Calculated properties

- KNa5Sb2 (space group No. 156): LDA electron effective mass m* 0.07 m_0